| Compound | Space group | System | Functional | Remark | Result | experimental value |
|---|---|---|---|---|---|---|
| HF$_2$⁻ attack on a Ge(OH)$_3$-OGe(OH)$_3$ cluster representing GeO$_2$ with Ge–O bond rupture in aqueous medium | - | extra explicit waters: 3, etchant: 1 M, mechanism: associative | r2SCAN-D4/SMD//B3LYP-D4 | this method missed its lab check | relative free energy ΔG of the adduct IM1 at 25 °C (separated reactants taken as zero) -15.7 kJ/mol | - |
| m-HfO$_2$(001) on a-SiO$_2$ | - | interstitial H (charge -1; 0.4 Å into the monoclinic HfO2 from the interface; nearest its centre are H at 0.0 Å, Hf at 1.9 Å and Hf at 2.0 Å) in a stack | PBEsol on HSE06 geometries | atoms' shifts narrowly missed their lab check; one small model of the interface | defect-induced ΔE$_B$(O 1s) (initial state, one atom 2.5 Å from the defect center, higher of 2 distinct values there) -0.34 eV; initial-state Si 2p XPS shift produced by the defect at a single atomic site 2.6 Å from its center -0.40 eV; initial-state O 1s XPS shift produced by the defect at a single atomic site 2.7 Å from its center -0.44 eV; initial-state O 1s XPS shift produced by the defect at a single atomic site 3.0 Å from its center -0.37 eV; initial-state Si 2p XPS shift produced by the defect at a single atomic site 3.2 Å from its center -0.42 eV; initial-state O 1s XPS shift produced by the defect at a single atomic site 3.3 Å from its center -0.33 eV | - |
| perovskite SrHfO$_3$ with 2 Gd substituting for Sr and 1 Sr vacancy per 8 formula units | - | lowest-energy ordering sampled, stress-free Pm structure, pseudocubic axes labeled so that a ≤ b ≤ c | GGA-PBEsol | not checked against measurements | unit cell parameter a 4.017 Å; lattice parameter b 4.041 Å; lattice parameter c 4.051 Å; V$_{cell}$/Z 65.75 Å^3; average bond angle at the anions bridging octahedra 152.7 °; max(abs(α − 90°), abs(β − 90°), abs(γ − 90°)) 1.0 ° | - |
| nickel | Fm$\bar{3}$m, cubic | (557) surface, non-reconstructed, misoriented from the (111) plane | LDA on rescaled PBEsol geometries | not checked against measurements | surface energy 2.72 J m⁻² | Ni (Fm-3m): mean surface energy 1.94 J/m² (at melting point, in vacuum, zero creep) |
| reaction Ni(tmeda)Cl* + AlH(CH3)2Cl* → NiH(tmeda)Cl* + Al(CH3)2Cl* on Al-terminated Ni2Al3(10-11) | - | tmeda: tetramethylethylenediamine | harmonic transition-state theory on rev-vdW-DF2 | this method missed its lab check on barriers; the barrier may be far too high, as the path may not begin at the reactant's lowest pose | log10(k$_f$/s⁻¹) at 200 °C, per site at unit coverages 0.8; log10(k$_f$/s⁻¹) at 300 °C, per site at unit coverages 2.6; log10(k$_f$/s⁻¹) at 400 °C, per site at unit coverages 3.8; base-10 logarithm of the per-site reverse rate constant in s⁻¹ at 300 °C and unit coverages 3.6 | - |
| a free-standing (101) film of 5 cation layers cut from tetragonal (P42/nmc) Hf0.5Zr0.5O2 | - | indexed on a 3.6 × 3.6 × 5.2 Å cell, Hf and Zr in alternate planes, with 1 × (O replaced by 2 F) on each face per 45 Å² cell | LDA on r2SCAN+rVV10 geometries | not checked against measurements; the bare film is only metastable | substitution energy per O replaced with 2 F, relative to the clean slab, with HF as reactant and H$_2$O as by-product (negative if exothermic) -2.584 eV | - |
| Ru(chd)(CO)3 adsorbed on Ru(0001) precovered with 3.8 CO per nm² | - | 1.59 nm² cell, chd: 1,3-cyclohexadiene | optB88-vdW//rev-vdW-DF2 | the same calculation in rev-vdW-DF2 missed its lab check on clean surfaces | adsorption energy ΔE$_{ads}$ (exothermic negative) -3.54 eV; change in adsorption energy relative to the clean surface (positive = weaker binding) -0.09 eV | - |
| a shorted capacitor of wurtzite Al0.67Sc0.33N (0001) between Ir(111) electrodes | - | 8 cation planes thick, ordered alloy with zigzag chains of the rarer cation, fcc Ir strained to fit the film, abrupt single-domain model, polarized from bottom to top, with one N vacancy in the outermost layer at the bottom interface, one per 55 Å², neutral cell | PBEsol on r2SCAN+rVV10 geometries | not checked against measurements | uncorrected energy cost of creating a vacancy, taking N$_2$ at 0 K as the reference state 1.56 eV | - |
| reaction Cu(Me-amd)* → Cu* + Me-amd* on Al-terminated θ-CuAl2(001) | - | Me-amd: N,N'-dimethylacetamidinate | harmonic transition-state theory on RPBE//rev-vdW-DF2 | the surface itself rearranges; the saddle has no imaginary mode on a rigid slab | base-10 logarithm of the per-site reverse rate constant in s⁻¹ at 300 °C and unit coverages 7.8 | - |
| Ge adatom on bare AlN(10$\bar{1}$0) | - | - | r2SCAN+rVV10 | this method missed its lab check on barriers; assumes that the spin changes freely along the path | minimum activation energy for surface diffusion by hopping 0.158 eV; E$_a$ for hopping along the second-fastest diffusion direction 1.575 eV | - |
| β-Si3N4(0001) with 6.0 NH2 and 6.0 NH per nm² | - | etch step (*N)2(*NH)Si(CF3) + HF(g) → (*N)2SiF(CF3) + *NH2 (HF breaking the Si-N back bond (to *NH)), 1.50 nm² cell | HSE06-D3(BJ)//r2SCAN+rVV10 | the path runs on past a lower adduct | calculated HOMO–LUMO gap of the thin slab with the reaction products adsorbed, including surface states 4.50 eV | - |
| bare Mo(110) surface | - | ordered monolayer of the carboxylic acid C12H22O2 (R-COOH → RCOO* + ½ H2, R = undec-10-enyl), coverage 3.58 molecules nm⁻², 1 per surface cell | BEEF-vdW on rev-vdW-DF2 geometries | not checked against measurements; a carboxylate has bent over, and binds through its carbon too | reaction energy per molecule relative to the uncoated surface and gas-phase molecules (negative = favorable) -2.41 eV | - |